DFT results

- AgSe$_{3}$S$_{6}$ (space group C2, monoclinic): PBE V/N 33.1 Å³/atom
- KLiF$_{2}$ (space group Pna2$_{1}$, orthorhombic): r2SCAN net magnetization 0.00 μB/atom
- MgMnO$_{2}$(OH)$_{2}$ (space group Fdd2, orthorhombic): PBE E$_{form}$ -1.69 eV atom⁻¹
- K$_{3}$Mn$_{4}$F$_{13}$ (space group I4/mmm, tetragonal): r2SCAN net magnetization 0.00 μB/atom
- NaSrCuC$_{4}$ (space group Cm, monoclinic): r2SCAN E$_{form}$ 0.12 eV atom⁻¹
- Na$_{3}$AuS$_{2}$ (space group R$\bar{3}$c, rhombohedral): HSE06 calculated lowest direct bandgap 3.96 eV
- CsKAu$_{2}$ (space group Fm$\bar{3}$m, cubic): r2SCAN E$_{form}$ -0.30 eV atom⁻¹
- CsFe$_{2}$OCl$_{5}$ (space group P4/mmm, tetragonal): r2SCAN+U+rVV10 largest local moment 3.54 μ_B, net magnetization 0.00 T, energy of the lowest non-ferromagnetic order relative to the ferromagnetic state -332 meV per magnetic atom